DFT results

CuNiV4O12 (C2) by Boltzmann equation in the hybrid HSE06 => off-diagonal fraction κOD/κL at 300 K from phonon Boltzmann transport at the HSE06 level 23.23 %, mode-averaged phonon linewidth normalized by frequency at 300 K with the HSE06 hybrid functional 4.3 %